r2SCAN meta-GGA predicts that cleavage on the (100) plane of titanium disilicide (space group Cmcm, No. 63) (C49 phase with a < c < b, cleaved so that one atomic plane's atoms go partly to each side, leaving 1 Ti and 1 Si per cell on top of one surface and 1 Ti and 3 Si per cell on the other) has an elastic stiffness C′_33 (x′_3 along the plane normal) of 289 GPa.